| Formula | Case | Functional | Remark | Quadrupole coupling C_Q of ¹⁷O [MHz] |
|---|---|---|---|---|
| amorphous In-Ga-Zn-O (In:Ga:Zn = 5:1:3) | O atom (bonded to 2 In and 2 Zn at 2.01 to 2.15 Å), quenched sample no. 3, free of defects | r2SCAN with semicore states | such values missed their lab check; a learned potential made the glass | -2.27 |